{"formula": "SrMgIn3", "sg": "F222", "xc": "DFT (r2SCAN)", "θD from elastic constants [K]": 250.2}
{"formula": "Ti8C3N2", "sg": "C2/m", "xc": "DFT (PBEsol)", "θD from elastic constants [K]": 718.3}
{"formula": "Pd6AgGa2", "sg": "Fmmm", "xc": "DFT (r2SCAN)", "θD from elastic constants [K]": 276.6}
{"formula": "Al2SbAs", "sg": "Cmmm", "xc": "DFT (PBEsol)", "θD from elastic constants [K]": 257.6}
{"formula": "Rb4GaI5", "sg": "I4", "xc": "DFT (PBEsol)", "θD from elastic constants [K]": 110.5}
{"formula": "MgSc2O", "sg": "R3m", "xc": "DFT (PBEsol)", "θD from elastic constants [K]": 344.3}
{"formula": "Cd4Hg2Se5Te", "sg": "Cm", "xc": "Stillinger-Weber (force field)", "θD from elastic constants [K]": 210.2}
{"formula": "LaInZnSe3", "sg": "P2_1/m", "xc": "MACE-MPA-0 (machine-learned potential)", "θD from elastic constants [K]": 179.8}